## β-Si$_{3}$N$_{4}$(0001) with NH$_{2}$ and NH coverages of 6.0 and 6.0 nm⁻², etch step (*N)2SiF2 + HF(g) + MeOH(g) → (*N)SiF3 + *NH + CH3OH(g) (HF breaking the Si-N back bond, with MeOH as the proton's relay; once the site has reacted with 1 HF; the site also has a dative bond to *NH2), A$_{cell}$ = 1.50 nm²
HSE06-D3(BJ)//r2SCAN+rVV10 results
remark: r2SCAN+rVV10 missed its lab check on barriers; a lower path may exist
transition-state energy minus the sum of the isolated reactant energies: -0.03 eV
ΔE‡_rev (adsorbed products → TS): 0.96 eV

## reaction Ta(N(CH3)2)N* + H* → TaN* + HN(CH3)2* on N-terminated ε-TaN(10-11)
rev-vdW-DF2 results
remark: the saddle is only one stage's, and another may be higher; a lower path, on which other bonds change too, may exist; DFT didn't follow the whole path
length of the breaking Ta-N bond in the transition state: 2.31 Å
TS N···H distance (bond formation): 1.27 Å
imaginary frequency of the transition state (magnitude, rigid slab): 894 cm^-1
net charge on the adsorbate at the saddle point (Bader partitioning): -0.13 e
zero-point vibrational energy correction to the forward reaction barrier: -0.03 eV

## rhombohedral Ni$_{2}$LaSi in R-3m
LAK results
remark: not checked against measurements
ballistic conductance per unit area across the (0001) plane: 0.366 ×10¹⁵ S/m²
ballistic conductance per unit area across the (10-10) plane: 0.733 ×10¹⁵ S/m²
ballistic conductance per unit area across the (11-20) plane: 0.717 ×10¹⁵ S/m²
ballistic conductance per unit area across the (10-11) plane: 0.731 ×10¹⁵ S/m²
orientation-averaged ballistic conductance per unit area: 0.635 ×10¹⁵ S/m²

## a-GaZnO (Ga:Zn = 1:1), Zn atom (neighbours O at 1.90, 1.95, 2.02 and 2.02 Å; nearest metal Ga at 2.81 Å; 2.21 Å from the defect) at an O vacancy (charge +2; the missing O was bonded to 1 Ga and 2 Zn; nearest metals Ga at 1.8 Å, Zn at 2.1 Å, Zn at 2.2 Å, Ga at 3.2 Å and Zn at 3.5 Å)
r2SCAN meta-GGA results
remark: not checked against measurements; a learned potential made the glass; without the cell's charged background, about 0.2 eV higher per unit of positive charge; with the core hole its sign may differ
ΔE$_{B}$(Zn 1s, initial state) with respect to the pristine-film Zn average: 0.11 eV
initial-state Zn 1s core-level shift (CLS) from the same atom's binding energy in the pristine structure: 0.71 eV

## 4H-silicon carbide, O$_{C}$–Va$_{Si}$ complex, 4H polytype, charge 0, spin 1, on the hexagonal site of C and the quasi-cubic site of Si, about Cs symmetry, nucleus: Si with 4 C at 1.82 to 1.90 Å, 1.82 Å from the atom with the most spin, mean of 2 alike, the lower in isotropic coupling's size of 2 such
PBEsol on HSE06 geometries results
remark: the isotropic part lacks core polarization
isotropic ²⁹Si hyperfine parameter A$_{iso}$: 8.59 MHz
²⁹Si anisotropic hyperfine parameter b (with A∥ = a + 2b): -0.37 MHz

## wurtzite zinc oxide, Ni$_{Zn}$ center, charge +1, spin 3/2, about C3v symmetry, nucleus: Ni with 4 O at 1.86 to 1.87 Å, part of the defect and with the most spin
HSE06 hybrid DFT results
remark: transition-metal guests' couplings missed their lab check; the orbital term is left out, and may be large
⁶¹Ni anisotropic hyperfine coupling (A$_{∥}$ − A$_{iso}$)/2: 1.58 MHz

## wurtzite gallium nitride, B$_{Ga}$–N$_{i}$ complex, charge +2, spin 1/2, about Cs symmetry, nucleus: N with 2 N at 1.39 Å and 1 B at 1.45 Å, part of the defect and with the most spin
HSE06 hybrid DFT results
integrated p spin density inside the atomic PAW sphere: 0.408 electrons

## gaseous SO⁺, doublet, cation of: sulfur monoxide
ωB97X-D3(BJ) results
Hirshfeld charge on S: 0.91 e
Hirshfeld charge on O: 0.09 e
Hirshfeld spin on S: 0.67
Hirshfeld spin on O: 0.33

## Mg at the Rh(111)/α-Al$_{2}$O$_{3}$(0001) coincidence interface with Al-terminated α-Al$_{2}$O$_{3}$, solute coverage 1 atom per 0.75 nm², 3:1 coincidence cell, 30° rotation, Al$_{2}$O$_{3}$ strained -2.2% and -2.2%
RPBE results
remark: not checked against measurements; an idealized interface, with no sites tried inside the Al2O3; the cell's two interfaces act on each other across the thin layer; a lower structure may exist; a lower, rearranged form isn't counted
lowest segregation energy, referenced to a substitutional site in bulk Rh (negative values favour segregation): -0.47 eV

## amorphous WO3 with 4.1 OH per nm² (a model of tungsten's native oxide), reaction MoO2Cl2 → MoO2Cl* + Cl*, 1.46 nm² cell, gas at 10 Pa
transition-state theory on optB88-vdW//r2SCAN+rVV10 results
remark: r2SCAN+rVV10 missed its lab check on sticking probabilities; one patch of a glass that a learned potential made; the saddle may be that of another motion; with estimated vibrations
log10[k(250 °C)/s⁻¹] for the adsorbed precursor state reacting: 10.2

## gas-phase dissociative ionization e⁻ + ReO2Me → ReO2⁺ + CH3 + 2 e⁻
ωB97M-V//ωB97X-D3(BJ) results
remark: not checked against measurements; a ground state's spin is unsure
0 K thermochemical threshold energy: 12.81 eV

## zinc-blende gallium phosphide in F-43m, Ge$_{P}$ center, charge state -1, free-carrier scattering neglected, defect concentration 1 × 10²⁰ cm⁻³
PBEsol (partly with r2SCAN force constants) + T-matrix and Boltzmann transport results
remark: the same calculation in r2SCAN missed its lab check on dopants that give free carriers; the defect's scattering is probably a little low
decrease in the lattice contribution to the thermal conductivity at 300 K: 45 %
defect-induced thermal resistivity at 300 K: 8.4 m K/kW

## amorphous InGaZnO4 (cooled at 270 K/ps), O atom (bonded to 1 In and 2 Ga at 1.87 to 2.23 Å), defect-free, quenched sample 1
HSE06 on r2SCAN geometries results
remark: such values missed their lab check; a learned potential made the glass
NQCC C_Q for ¹⁷O: 3.93 MHz

## Ga$_{2}$O$_{3}$ in the amorphous phase, O atom (bonded to 4 Ga; 2.67 Å from the defect) at an O vacancy holding one H (charge +1; as H on metal; the missing O was bonded to 3 Ga; nearest metals Ga at 1.7 Å, Ga at 2.0 Å, Ga at 2.0 Å, Ga at 2.9 Å and Ga at 3.1 Å)
r2SCAN meta-GGA results
remark: not checked against measurements; a learned potential made the glass; without the cell's charged background, about 0.2 eV higher per unit of positive charge; with the core hole its sign may differ
ΔE$_{B}$(O 1s, initial state) with respect to the pristine-film O average: 0.09 eV
initial-state O 1s core-level shift (CLS) from the same atom's binding energy in the pristine structure: 0.05 eV

## strontium-doped HfO$_{2}$ in the polar Pca2_1 phase, Sr on 6.25% of cation sites with compensating V_O on 3.12% of O sites, (001)-oriented film, ε = 0% (biaxial), one Hf$_{30}$Sr$_{2}$O$_{62}$ special quasirandom structure, monodomain, x1 along the long cell axis, x3 along P referenced to fluorite
r2SCAN+rVV10 results
electronic (clamped-ion) part of the piezoelectric coefficient e33: 0.53 C/m2
internal-strain contribution to the piezoelectric constant e33: -1.92 C/m2
clamped-ion elastic stiffness constant c33: 426 GPa

## cubic germanium in Fd-3m, [100] tensile test at a constant confining pressure of 4 GPa, other stresses relaxed, stress and strain measured from the hydrostatically compressed state
RPBE results
remark: not checked against measurements
ideal tensile strength (ITS, first local maximum in true stress): 15.7 GPa
critical engineering strain ε$_{c}$ at peak tensile stress: 23.6 %